First-principles data

- bare Si₀.₇₅Ge₀.₂₅(001)-2×1 surface, epitaxially strained to silicon (−1.0%), reaction PH3(g) → PH2* + H* (dissociative adsorption) at the two atoms of one dimer (bare Ge and bare Ge), A = 2.36 nm² per surface cell: transition-state theory on HSE06-D3(BJ)//r2SCAN+rVV10 (remark: r2SCAN+rVV10 missed its lab check on barriers; one random arrangement of the alloy; the adsorbed state is at another site) log10 k (s⁻¹) for barrier crossing from the adsorbed state, 400 °C 3.8, log10 k (s⁻¹) for barrier crossing from the adsorbed state, 600 °C 5.8, log10 k (s⁻¹) for barrier crossing from the adsorbed state, 800 °C 7.0, log10 k (s⁻¹) for barrier crossing from the adsorbed state, 1000 °C 7.9
- hydroxyl-covered α-Al₂O₃(0001) surface bearing 15.3 bridging OH groups nm⁻², reaction (O)2AlMe* + H2O → (O)2Al(OH)* + CH4 (co-reactant's ligand exchange; following O-H* + AlMe3 → O-AlMe2* + CH4 and then O-H* + O-AlMe2* → (O)2AlMe* + CH4; the grafted Al is bonded to one Al, two O and one OH of the surface), A = 1.37 nm² per surface cell: transition-state theory on RPBE//r2SCAN+rVV10 (remark: r2SCAN+rVV10 missed its lab check on barriers; a higher saddle may lie on the way) log10 k (s⁻¹) for barrier crossing from the adsorbed state, 300 °C -0.8, log10 k (s⁻¹) for barrier crossing from the adsorbed state, 400 °C 1.1
- hydrogen-passivated (2×1) reconstruction of the germanium (001) surface, outside the reaction site, reaction Cl* + H* → HCl(g) (recombinative desorption) at the two atoms of one dimer (Ge-Cl and Si-H), A = 2.56 nm² per surface cell: transition-state theory on RPBE//r2SCAN+rVV10 (remark: r2SCAN+rVV10 missed its lab check on barriers; the products lie above the transition state; the saddle may be that of another motion) decadic logarithm of the kinetic constant for passing over the barrier, k in s⁻¹, at 300 °C -2.8, decadic logarithm of the kinetic constant for passing over the barrier, k in s⁻¹, at 400 °C -0.2, decadic logarithm of the kinetic constant for passing over the barrier, k in s⁻¹, at 500 °C 1.7
- otherwise clean Si (001)-2×1 surface with +3.0% in-plane lattice strain, reaction GeH3* → GeH2* + H* (decomposition of an adsorbed fragment; the group's H moves to a surface Si atom that is two bonds from its site, and its Ge atom bonds to a surface Si atom that is bonded to its site) at the two atoms of one dimer (Si-GeH3 and Si-H), A = 2.51 nm² per surface cell: transition-state theory on r2SCAN+rVV10 (remark: this method missed its lab check on barriers; a bare dimer is flat rather than buckled in some state; on this stretched face a flat dimer may be lower; the path was followed in a higher electronic state) decadic logarithm of the kinetic constant for passing over the barrier, k in s⁻¹, at 400 °C 8.0, decadic logarithm of the kinetic constant for passing over the barrier, k in s⁻¹, at 600 °C 8.9, decadic logarithm of the kinetic constant for passing over the barrier, k in s⁻¹, at 800 °C 9.5, decadic logarithm of the kinetic constant for passing over the barrier, k in s⁻¹, at 1000 °C 10.0
- silanol-terminated SiO₂(101) in the α-cristobalite structure, α_OH = 4.9 OH/nm² (single silanols only), reaction O-BCl2* + H2O + H2O → O-BCl(OH)* + HCl + H2O (co-reactant's ligand exchange; following O-H* + BCl3 → O-BCl2* + HCl; the grafted B is bonded to one O of the surface), A = 1.63 nm² per surface cell: transition-state theory on r2SCAN+rVV10 (remark: this method missed its lab check on barriers; the products lie above the transition state) log10 k (s⁻¹) for barrier crossing from the adsorbed state, 100 °C 9.6, log10 k (s⁻¹) for barrier crossing from the adsorbed state, 200 °C 10.3, log10 k (s⁻¹) for barrier crossing from the adsorbed state, 300 °C 10.8, log10 k (s⁻¹) for barrier crossing from the adsorbed state, 400 °C 11.1
- H-covered Ge(001)-2×1, with one Sb atom as the first atom's partner in its dimer, reaction H* + H* → H2(g) (recombinative desorption) at neighbouring atoms of two dimers in one row (Ge-H and Ge-H), no H on Sb, 2.56 nm² cell: transition-state theory on RPBE//r2SCAN+rVV10 (remark: r2SCAN+rVV10 missed its lab check on barriers) decadic logarithm of the kinetic constant for passing over the barrier, k in s⁻¹, at 300 °C 1.3, decadic logarithm of the kinetic constant for passing over the barrier, k in s⁻¹, at 400 °C 3.1, decadic logarithm of the kinetic constant for passing over the barrier, k in s⁻¹, at 500 °C 4.4
- hydrogen-passivated germanium (001) surface with 2×1 periodicity, reaction H* + H* → H2(g) (recombinative desorption) at the two atoms of one dimer (Ge-H and Ge-H), A = 2.56 nm² per surface cell: transition-state theory on HSE06-D3(BJ)//r2SCAN+rVV10 with a ωB97M-V cluster correction (remark: r2SCAN+rVV10 missed its lab check on barriers) decadic logarithm of the kinetic constant for passing over the barrier, k in s⁻¹, at 300 °C -7.7, decadic logarithm of the kinetic constant for passing over the barrier, k in s⁻¹, at 400 °C -4.5, decadic logarithm of the kinetic constant for passing over the barrier, k in s⁻¹, at 500 °C -2.1
- Si(001)-(2×1) with H on the surrounding sites and one subsurface P atom right under the reaction site, reaction Cl* + H* → HCl(g) (recombinative desorption) at neighbouring atoms of two dimers in one row (Si-Cl and Si-H), A = 2.36 nm² per surface cell: transition-state theory on HSE06-D3(BJ)//r2SCAN+rVV10 (remark: r2SCAN+rVV10 missed its lab check on barriers; its electronic state is in doubt; the products lie above the transition state) decadic logarithm of the kinetic constant for passing over the barrier, k in s⁻¹, at 400 °C -1.2, decadic logarithm of the kinetic constant for passing over the barrier, k in s⁻¹, at 600 °C 2.2, decadic logarithm of the kinetic constant for passing over the barrier, k in s⁻¹, at 800 °C 4.3, decadic logarithm of the kinetic constant for passing over the barrier, k in s⁻¹, at 1000 °C 5.7